With PBE, we obtain for Hf3 O8 Ti1 [#10] (+0.5% biaxial strain in the (100) plane) a ΔE vs. the undeformed cell of 0.536 meV/atom and a mean in-plane normal stress in the tension-positive convention of 1.513 GPa.
Calculations on Nb1 W7 [#115] (+0.8% uniaxial strain along [100]) with LAK yield a ΔE vs. the undeformed cell of 1.492 meV/atom and a uniaxial stress σ (positive in tension) of 3.736 GPa.